Q: What does rVV10 give for As substituting for P (site 2 of 2) in P2WO8 (C2/m) (1 in 8)?
A: The calculated maximum bandgap in the neighbourhood of the Fermi energy is 2.122 eV and the calculated E_gap (HOMO-LUMO) is 2.122 eV.

Q: What does PBEsol give for the (110) Co2Cu2Ni surface (I4mm) (3.5 Å thick layer)?
A: The electron work function is 4.88 eV.